Simulation summary

dissociative electron attachment to gas-phase WCl₂(NH₂) forming NH₂⁻ and WCl₂
functional: CCSD(T)//ωB97X-D3(BJ)
remark: not checked against measurements; a ground state's spin is unsure
thermochemical threshold at 0 K: 3.52 eV

gas-phase dissociative electron attachment e⁻ + GaMe2(NEtMe) → GaMe(NEtMe) + CH3⁻
functional: r2SCAN-D4//ωB97X-D3(BJ)
remark: not checked against measurements
thermochemical threshold at 0 K: 3.14 eV

reaction SOF₃(g) + e⁻ → SF₃⁻(g) + O(g)
functional: PBE0-D3(BJ)//ωB97X-D3(BJ)
remark: not checked against measurements
thermochemical threshold at 0 K: 1.25 eV

gas-phase dissociative ionization e⁻ + SiH3(NHMe) → SiH3 + NHMe⁺ (rearranged) + 2 e⁻
functional: ωB97M-V//ωB97X-D3(BJ)
remark: not checked against measurements
thermochemical threshold at 0 K: 10.05 eV

GeBr⁺ formation from gas-phase GeBrI (e⁻ + GeBrI → GeBr⁺ + I + 2e⁻)
functional: ωB97M-V//ωB97X-D3(BJ)
remark: not checked against measurements
thermochemical threshold at 0 K: 9.87 eV

gas-phase dissociative electron attachment e⁻ + Me2O → OCH3⁻ + CH3, parent molecule: dimethyl ether
functional: r2SCAN-D4//ωB97X-D3(BJ)
remark: not checked against measurements
thermochemical threshold at 0 K: 1.75 eV

loss of Cl⁻ from NCl₂Br on gas-phase electron attachment to leave neutral NClBr
functional: B2GP-PLYP-D3(BJ)//ωB97X-D3(BJ)
remark: not checked against measurements
thermochemical threshold at 0 K: -2.05 eV

the gas-phase dissociative ionization e⁻ + SnH2(OH) → SnH2⁺ (as loosely held pieces) + OH + 2 e⁻
functional: B2GP-PLYP-D3(BJ)//ωB97X-D3(BJ)
remark: not checked against measurements
thermochemical threshold at 0 K: 10.33 eV

gas-phase dissociative electron attachment e⁻ + Sn(NEtMe) → Sn⁻ + NEtMe
functional: r2SCAN-D4//ωB97X-D3(BJ)
remark: not checked against measurements
thermochemical threshold at 0 K: 1.04 eV

loss of F⁻ from MoH₂F on gas-phase electron attachment to leave neutral MoH₂
functional: B2GP-PLYP-D3(BJ)//ωB97X-D3(BJ)
remark: not checked against measurements
thermochemical threshold at 0 K: 1.85 eV

the gas-phase dissociative ionization e⁻ + CH2ClCH2Cl → CH2Cl⁺ + CH2Cl + 2 e⁻, parent molecule: 1,2-dichloroethane
functional: CCSD(T)//ωB97X-D3(BJ)
thermochemical threshold at 0 K: 12.40 eV

the gas-phase dissociative electron attachment e⁻ + Ge(OH)4 → Ge(OH)3⁻ + OH
functional: ωB97M-V//ωB97X-D3(BJ)
remark: not checked against measurements
thermochemical threshold at 0 K: 1.87 eV